According to rVV10, ordered W0.25Mo0.75S1.5Te0.5 (P3m1, trigonal) has a theoretical maximum gap around the Fermi energy of 0.278 eV and a theoretical energy of the lowest unoccupied state relative to the highest occupied state of 0.278 eV.